We ran ωB97M-V/SMD//B3LYP-D4 with no outer waters on [Ni(NH3)2(OH)(H2O)3]⁺ in aqueous solution (octahedral structure, 2S + 1 = 3) and found that its lowest Wiberg bond order from Ni to ammonia is 0.22, its highest Wiberg bond order from Ni to ammonia is 0.23, its Wiberg bond order from Ni to hydroxide is 0.24, its lowest Wiberg bond order from Ni to water is 0.11 and its highest Wiberg bond order from Ni to water is 0.14.